formula, symmetry, system, theory, vacuum work function [eV]
tetragonal Pt2Sn, #139, "(100) facet, 5.9 Å thick film", DFT (r2SCAN), 4.9